First-principles data

natively oxidised molybdenum (modelled by amorphous MoO₃ with 4.1 OH per square nanometre) against amorphous SiO₂ with 4.1 OH per square nanometre, initial uptake of MoOF4 with no inhibitor, precursor at 10 Pa by transition-state theory on HSE06-D3(BJ)//r2SCAN+rVV10 (no better than guessing on published processes) (remark: r2SCAN+rVV10 missed its lab check on sticking probabilities; first steps on ideal surfaces, not a film's selectivity; one patch of a glass that a learned potential made; the slab has a lower form; this approach missed its lab check on selectivity; uptake on oxidised Mo is rough) → log₁₀ of the uptake-rate ratio of oxidized Mo to SiO₂ at 250 °C -4.5, log₁₀ of the uptake-rate ratio of oxidized Mo to SiO₂ at 400 °C -3.0, log₁₀ of the uptake-rate ratio of oxidized Mo to SiO₂ at 550 °C -2.0